Calculated properties

compound, space group, case, theory, remark, result
(100) Li2LuCl5 surface, I4/m, 12.1 Å slab, RPBE, doubtful: it includes the strain energy of another functional's geometry, surface formation energy 0.28 J m-2
LiPdGa2, Fm-3m, -, r2SCAN, -, DOS near EF (about ±0.4 eV) 0.216 states/eV per atom
ferroelectric LiTaO3, R3c, "Ru(Ta), 1 out of 8", PBEsol, -, total spin magnetic moment of the cell 3 Bohr magnetons
NbSnPtSe2S4, -, isolated sheet, LDA, doubtful: it includes the strain energy of another functional's geometry, enthalpy of mixing from the two-dimensional end members NbSnPtS6 and NbSnPtSe6 of the same structure type 10.52 meV atom⁻¹
GeTe, -, sheet, LDA, -, hole effective mass (harmonic mean over directions) 0.077 mₑ
InAlSe3, R32, "(10-10) surface, 3.9 Å film", PBE, -, average nearest-neighbor distance 2.513 angstrom; extent of the slab's atomic coordinates along the surface normal 3.035 angstrom; minimum distance between any two atoms 2.417 angstrom
WPtPd, Imm2, -, EAM (force field), without LO-TO splitting, highest optical phonon frequency at Γ 169 cm⁻¹
Ba2N, R-3m, "(10-11) surface, 13.4 Å film", AM05, -, surface formation energy 0.47 J m-2